2H-AlN, V_N-Ge_Al, charge -3, spin 1/2, about Cs symmetry, nucleus: Ge with 3 Al at 2.34 to 2.37 Å, part of the defect and with the most spin | HSE06 (remark: the isotropic part lacks core polarization) | ⁷³Ge Fermi contact hyperfine interaction -370 MHz | ⁷³Ge axial hyperfine parameter b (defined by A∥ = a + 2b) -15.5 MHz
the gas-phase dissociative electron attachment e⁻ + WO2(OtBu)2 → WO2(OtBu) + OtBu⁻ | ωB97M-V//ωB97X-D3(BJ) (remark: not checked against measurements) | thermochemical threshold at 0 K 3.01 eV
amorphous In-Ga-O with In:Ga = 1:1, 36 Ga atoms, quenched structure 6, no defects | r2SCAN with semicore states (remark: such values missed their lab check; a learned potential made the glass) | average magnitude of the ⁷¹Ga quadrupole coupling constant C_Q over all Ga atoms 19.1 MHz | average absolute ⁷¹Ga NQCC (C_Q) across the 17 sites bonded to 4 O atoms 18.4 MHz | average absolute ⁷¹Ga NQCC (C_Q) across the 17 sites bonded to 5 O atoms 19.6 MHz
Ge vacancy with added 3 H near the interface of pseudomorphic Si0.5Ge0.5 on Si(001), 3.5 Å from interface 1 on the Si0.5Ge0.5 side | HSE06 (remark: one site in one model) | total spin moment in charge state 0 1 Bohr magnetons | Hirshfeld spin on the main spin-bearing atom, Ge, q = 0 0.43 Bohr magnetons